DFT results

Q: What does DFT (r2SCAN) give for a Ga atom (bonded to 4 O and 1 H; to 4 O without the defect; 1.88 Å from the defect) at interstitial H (charge -1; as H on metal; nearest metals In at 1.8 Å, Ga at 1.9 Å, Ga at 2.5 Å, Ga at 2.8 Å and In at 3.8 Å) in amorphous phase of InGaZnO$_4$ (3 K/ps quench) (remark: such values missed their lab check; a learned potential made the glass; usually not the lowest form at this charge; includes a lasting rearrangement of the glass)?
A: The C_Q (e²qQ/h) of ⁷¹Ga is 4.4 MHz and the EFG asymmetry parameter η is 0.47.

Q: What does r2SCAN+rVV10 give for tetrakis(dimethylamido)hafnium adsorbed on a full inhibitor layer of dichlorodimethylsilane (bound by SiMe2Cl2 + H* → SiC2H6Cl* + HCl; 2.8 per nm²), less one molecule per cell, on amorphous SiO$_2$ with 4.1 OH/nm² (1.45 nm² cell) (remark: one patch of a glass that a learned potential made; the slab has a lower form)?
A: The d(Hf_mol···H_inh), shortest is 3.35 Å, the precursor Hf height above the top non-hydrogen atom of the undisturbed layer is 1.6 Å and the Bader net charge of the adsorbate is 0.02 e.